Simulation summary

At the optB88-vdW level, the neutral point defect Ga_Mg in ordered Mg0.5Zn0.5Ga2O4 (#160) (supercell size: 56 atoms, reference: pure elements) (remark: doubtful: it includes the strain energy of another functional's geometry) shows a formation energy of 3.44 eV.
At the DFT-r2SCAN level, a neutral In-on-As antisite (site 1 of 3) in In8P4As3Sb (P3m1) (48-atom cell, from the pure elements) (remark: doubtful) shows a formation energy of 2.30 eV.
At the DFT-PBEsol level, the neutral point defect Mg_Zn (site 2 of 3) in ordered Mg0.5Zn0.5Se (#8) (supercell size: 24 atoms, reference: pure elements) (remark: doubtful: it relaxed to a cell whose proportions differ from the given one's by over 8%) shows a formation energy of -1.10 eV.
At the DFT-r2SCAN level, a neutral As-on-Fe antisite in SrFeRhAs2 (I-4m2) (25-atom cell, from the pure elements) shows a formation energy of 1.10 eV.